HSE06 predicts that Re substitution at W paired with a neighbouring H adatom, free-standing 2D 2H-WSe₂ (remark: the same atoms are lower as another defect; a hybrid suits the metal reservoir poorly; not checked against measurements) has a formation energy when neutral (from hcp Re, H2 gas and bcc W) of 2.51 eV.
PBE0-D3(BJ)/SMD//B3LYP-D4 with no outer waters gives the complexation of aqueous [Hf(OH)₄(H₂O)₂] by C₂H₄O₂ to form [Hf(C₂H₃O₂)(OH)₃(H₂O)₂] with loss of H₂O (ligand, in any protonation state: acetate) (remark: not checked against measurements, and ωB97M-V/SMD's mean absolute error on binding constants is 8.1 log units) a decimal logarithm of the equilibrium constant K at 25 °C of 6.0.